crystal, space group, system, method, remark, result
ScTiSbO6, "P-31c, No. 163", -, r2SCAN with HSE06 band edges, "With the donors and the acceptors in one growth, its two limits cross, so at every Fermi level some native defect's formation energy is below zero, and by these energies the crystal would disorder or decompose in that growth", Fermi-level limit for hole doping measured upward from the top of the valence band 2.40 eV; n-type doping limit below the CBM 1.60 eV
ScTiNi14, P4/mmm, -, r2SCAN with spin–orbit coupling, -, MAE/V 0.46 MJ/m³; magnetocrystalline anisotropy (MCA) 0.043 meV per magnetic atom; μ₀H_a 2.5 T; dimensionless magnetic hardness (κ) 1.64; upper limit of the energy product 42 kJ/m³
SrInMoF6, P-31c, -, r2SCAN with spin–orbit coupling, -, MAE/V 0.75 MJ/m³; magnetocrystalline anisotropy (MCA) 0.79 meV per magnetic atom; μ₀H_a 9.0 T; dimensionless magnetic hardness (κ) 4.65; upper limit of the energy product 9 kJ/m³
Pd4Cu5Au2, "C2/m, No. 12", -, r²SCAN, -, electric field gradient Vzz at Au -5.24 ×10²¹ V/m²; ηQ(Au) 0.38; absolute value of eQV_zz/h at the gold nucleus 69.3 MHz; highest nuclear quadrupole resonance frequency of gold 35.5 MHz
Pt(111) on LiTaO3(11−20) (lithium niobate structure), -, -, r2SCAN+rVV10, this method failed a lab check: a work of adhesion's change between two substrates, work of separation 1.23 J m-2; W_adh (upper limit 2 × metal surface energy) 1.23 J m-2; contact angle 115 degrees
Sr3Mg2, "R-3c, No. 167", -, r²SCAN, -, net magnetization 0.00 Bohr magnetons per atom
Sr2CoTaO6, Fm-3m, at 600 K, r2SCAN+U, -, lattice component of thermal conductivity (κl) 3.8 W/(m·K); κ_lat without phonon-isotope scattering 3.8 W/(m·K); κL at 100 nm grain size 3.5 W/(m·K); lattice thermal diffusivity (D_lat) 1.1 mm²/s; mode-heat-capacity-weighted average anharmonic linewidth as a percentage of frequency 5.0; size of cubic forces relative to harmonic forces in per cent for classical thermal motion 19
Ba3V2O8, R-3m, "Pm on Ba's site, site 6c at 0 0 0.21, in the growth that favours it most", r2SCAN with HSE06 band edges, -, formation energy at the VBM for charge state +1 -2.74 eV; formation energy at the VBM for charge state 0 1.83 eV; formation energy at the VBM for charge state -1 7.28 eV